DFT results

1. Ba(IO3)2 (Cc): r2SCAN meta-GGA r2SCAN high-frequency relative permittivity 3.27